Simulation summary

| crystal | symmetry | system | functional | result |
|---|---|---|---|---|
| tetragonal ordered GaAs0.5Sb0.5 | No. 115 | pressure: 3 GPa | PBE | change in volume -4.527 % |
| hexagonal Li2Fe3TeO8 | No. 186 | - | PBE+D2 | net magnetic moment 0.98 μB/atom |
| rhombohedral ordered InGa0.5Al0.5O3 | No. 146 | - | r²SCAN | hole mass (harmonic mean over directions) 1.642 m_e |
| tetragonal SrAuSi3 | No. 107 | +1.5% isotropic strain within the (001) plane | PBEsol | lowest optical phonon at the zone centre (negative if imaginary) 100.9 cm⁻¹ |